DFT results

When TiS (P63/mmc) (uniaxial strain ∥ [11-20]: +3%, transverse dimensions constant) is calculated with vdW-DF-C09, the DOS within ~0.2 eV of EF is 0.586 states/eV per atom, the ΔE vs. the undeformed cell is 8.278 meV atom⁻¹ and the uniaxial normal stress (compression negative) is 5.935 GPa.

We ran DFT (LDA) on Ge3Si3N8 (C2) and found that its heat of formation is -0.87 eV atom⁻¹.